{"formula": "gas-phase reaction of CoH(PF₃)₃ with CH₃CH₂I giving the oxidative-addition product CoH(C₂H₅)I(PF₃)₃", "xc": "ωB97M-V//ωB97X-D3(BJ)", "remark": "this method missed its lab check on transition metals' reaction enthalpies; a species has a lower, rearranged form; the path may end in a higher isomer of the product; a species is a high-lying singlet, not what would really form", "molar reaction enthalpy Δ_rH at T = 298 K [kJ/mol]": -115.1, "Gibbs free energy change for the reaction at 100 °C and 1 bar [kJ/mol]": -35.4, "Gibbs free energy change for the reaction at 200 °C and 1 bar [kJ/mol]": -13.9, "Gibbs free energy change for the reaction at 300 °C and 1 bar [kJ/mol]": 7.5, "Gibbs free energy change for the reaction at 400 °C and 1 bar [kJ/mol]": 28.7}
{"formula": "gas-phase oxidative addition Ru(CH3)Cp(CO) + H2O → RuH(CH3)Cp(OH)(CO)", "xc": "PBE0-D3(BJ)//ωB97X-D3(BJ)", "remark": "the same calculation in ωB97M-V missed its lab check on transition metals' reaction enthalpies; the path may end in a higher isomer of the product", "molar reaction enthalpy Δ_rH at T = 298 K [kJ/mol]": 11.8}
{"formula": "gas-phase reaction of MoOCl₃ with (CH₃)₂NNH₂ giving MoO(CH₃N(CH₃)NH)Cl₂ and HCl", "xc": "ωB97M-V//ωB97X-D3(BJ)", "remark": "this method missed its lab check on transition metals' reaction enthalpies", "molar reaction enthalpy Δ_rH at T = 298 K [kJ/mol]": -53.4, "Gibbs free energy change for the reaction at 100 °C and 1 bar [kJ/mol]": -34.9, "Gibbs free energy change for the reaction at 200 °C and 1 bar [kJ/mol]": -30.3, "Gibbs free energy change for the reaction at 300 °C and 1 bar [kJ/mol]": -25.9, "Gibbs free energy change for the reaction at 400 °C and 1 bar [kJ/mol]": -21.7}
{"formula": "gas-phase reaction Co(tmeda)Cl₂ + NH₂ → Co(CH₃N(CH₂)CH₂CH₂N(CH₃)CH₃)Cl₂ + NH₃", "case": "tmeda: tetramethylethylenediamine", "xc": "PBE0-D3(BJ)//ωB97X-D3(BJ)", "remark": "the same calculation in ωB97M-V missed its lab check on transition metals' reaction enthalpies; spin-contaminated", "molar reaction enthalpy Δ_rH at T = 298 K [kJ/mol]": -87.1}